Simulation summary

| Crystal | System | Functional | Remark | Result |
|---|---|---|---|---|
| gas-phase reaction SnMe3(OtBu) → SnMe3 + OtBu | - | PBE0-D3(BJ) | not checked against measurements | bond dissociation enthalpy at 298 K 330.3 kJ/mol; reaction entropy at 298 K and 1 bar 180 J/(mol K) |
| gas-phase reaction Sn(OH) → Sn + OH | - | r2SCAN-D4//PBE0-D3(BJ) | not checked against measurements; spin-orbit coupling is treated only roughly | bond dissociation enthalpy at 298 K 345.9 kJ/mol |
| gas-phase reaction CrO2(NMe2)2 → CrO2(NMe2) + NMe2 | - | r2SCAN-D4//PBE0-D3(BJ) | not checked against measurements | bond dissociation enthalpy at 298 K 249.5 kJ/mol |
| gas-phase reaction As(nPr)Cl2 → AsCl2 + nPr | - | ωB97M(2)//PBE0-D3(BJ) | - | bond dissociation enthalpy at 298 K 265.1 kJ/mol |
| the gas-phase reaction Ru(dmpd)2 → Ru(dmpd) + dmpd | dmpd: 2,4-dimethylpentadienyl | ωB97M(2)//PBE0-D3(BJ) | not checked against measurements; far from the other functionals | bond dissociation enthalpy at 298 K 521.7 kJ/mol |
| gas-phase reaction InCl3(NHMe2) → InCl3 + HNMe2 | - | ωB97M-V//PBE0-D3(BJ) | this method missed its lab check | bond dissociation enthalpy at 298 K 145.6 kJ/mol; Gibbs energy of reaction at 298 K and 1 bar 98 kJ/mol; Gibbs energy of reaction at 500 K and 1 bar 64 kJ/mol; Gibbs energy of reaction at 700 K and 1 bar 30 kJ/mol |
| the gas-phase reaction SbMe2I → SbMe2 + I | - | r2SCAN-D4//PBE0-D3(BJ) | - | bond dissociation enthalpy at 298 K 229.2 kJ/mol |
| gas-phase reaction ReI → Re + I | - | PBE0-D3(BJ) | a ground state's spin is unsure | bond dissociation enthalpy at 298 K 223.1 kJ/mol; reaction entropy at 298 K and 1 bar 81 J/(mol K) |
| gas-phase reaction BiCl2(SH) → BiCl2 + SH | - | r2SCAN-D4//PBE0-D3(BJ) | not checked against measurements | bond dissociation enthalpy at 298 K 224.6 kJ/mol |
| gas-phase reaction TaCl5(NMe3) → TaCl5 + NMe3 | - | ωB97M-V//PBE0-D3(BJ) | not checked against measurements | bond dissociation enthalpy at 298 K 102.8 kJ/mol; Gibbs energy of reaction at 298 K and 1 bar 53 kJ/mol; Gibbs energy of reaction at 500 K and 1 bar 19 kJ/mol; Gibbs energy of reaction at 700 K and 1 bar -14 kJ/mol |
| gas-phase reaction Ti(NMe2)4(NCMe) → Ti(NMe2)4 + MeCN | NCMe: acetonitrile | ωB97M-V//PBE0-D3(BJ) | not checked against measurements; a ligand is only loosely held | bond dissociation enthalpy at 298 K 19.6 kJ/mol; Gibbs energy of reaction at 298 K and 1 bar -23 kJ/mol; Gibbs energy of reaction at 500 K and 1 bar -53 kJ/mol; Gibbs energy of reaction at 700 K and 1 bar -84 kJ/mol |
| gas-phase reaction Re(CO)4 → Re(CO)3 + CO | - | PBE0-D3(BJ) | not checked against measurements | bond dissociation enthalpy at 298 K 217.0 kJ/mol; reaction entropy at 298 K and 1 bar 159 J/(mol K) |
| gas-phase reaction GePh4 → GePh3 + Ph | - | ωB97M-V//PBE0-D3(BJ) | not checked against measurements | bond dissociation enthalpy at 298 K 378.8 kJ/mol; Gibbs energy of reaction at 298 K and 1 bar 319 kJ/mol; Gibbs energy of reaction at 500 K and 1 bar 275 kJ/mol; Gibbs energy of reaction at 700 K and 1 bar 232 kJ/mol |
| gas-phase reaction ReBr(CO)5 → ReBr(CO)4 + CO | - | PBE0-D3(BJ) | not checked against measurements | bond dissociation enthalpy at 298 K 134.8 kJ/mol; reaction entropy at 298 K and 1 bar 160 J/(mol K) |
| gas-phase reaction CoCp(cod) → Co(cod) + Cp | cod: 1,5-cyclooctadiene | ωB97M-V//PBE0-D3(BJ) | not checked against measurements; unsure, as CCSD(T) disagrees; spin-contaminated | bond dissociation enthalpy at 298 K 381.8 kJ/mol; Gibbs energy of reaction at 298 K and 1 bar 319 kJ/mol; Gibbs energy of reaction at 500 K and 1 bar 276 kJ/mol; Gibbs energy of reaction at 700 K and 1 bar 232 kJ/mol |
| gas-phase reaction AlMe3(thf) → AlMe3 + THF | thf: tetrahydrofuran | ωB97M-V//PBE0-D3(BJ) | this method missed its lab check | bond dissociation enthalpy at 298 K 95.4 kJ/mol; Gibbs energy of reaction at 298 K and 1 bar 45 kJ/mol; Gibbs energy of reaction at 500 K and 1 bar 11 kJ/mol; Gibbs energy of reaction at 700 K and 1 bar -21 kJ/mol |
| the gas-phase reaction Sn(NH2)3(NMe2) → Sn(NH2)3 + NMe2 | - | r2SCAN-D4//PBE0-D3(BJ) | not checked against measurements | bond dissociation enthalpy at 298 K 205.9 kJ/mol |
| the gas-phase reaction Nb(NtBu)(OEt)3 → Nb(NtBu)(OEt)2 + OEt | - | r2SCAN-D4//PBE0-D3(BJ) | not checked against measurements | bond dissociation enthalpy at 298 K 427.5 kJ/mol |
| gas-phase reaction TaI4 → TaI3 + I | - | ωB97M-V//PBE0-D3(BJ) | - | bond dissociation enthalpy at 298 K 279.9 kJ/mol; Gibbs energy of reaction at 298 K and 1 bar 235 kJ/mol; Gibbs energy of reaction at 500 K and 1 bar 204 kJ/mol; Gibbs energy of reaction at 700 K and 1 bar 172 kJ/mol |
| gas-phase reaction Ti(vinyl)4 → Ti(vinyl)3 + vinyl | - | CCSD(T)//PBE0-D3(BJ) | not checked against measurements | bond dissociation enthalpy at 298 K 257.3 kJ/mol |
| gas-phase reaction Co(CO)2(NO)(PH3) → Co(CO)2(NO) + PH3 | - | ωB97M(2)//PBE0-D3(BJ) | this method missed its lab check; the functionals disagree widely; far from the other functionals | bond dissociation enthalpy at 298 K 231.9 kJ/mol |
| gas-phase reaction RhCl(cod) → RhCl + cod | cod: 1,5-cyclooctadiene | PBE0-D3(BJ) | not checked against measurements; spin-orbit coupling is treated only roughly | bond dissociation enthalpy at 298 K 331.1 kJ/mol; reaction entropy at 298 K and 1 bar 189 J/(mol K) |
| gas-phase reaction HfCl3(NHiPr) → HfCl3 + NHiPr | - | ωB97M-V//PBE0-D3(BJ) | not checked against measurements | bond dissociation enthalpy at 298 K 428.8 kJ/mol; Gibbs energy of reaction at 298 K and 1 bar 373 kJ/mol; Gibbs energy of reaction at 500 K and 1 bar 333 kJ/mol; Gibbs energy of reaction at 700 K and 1 bar 294 kJ/mol |
| the gas-phase reaction S(NEt2)2 → S(NEt2) + NEt2 | - | r2SCAN-D4//PBE0-D3(BJ) | not checked against measurements | bond dissociation enthalpy at 298 K 163.8 kJ/mol |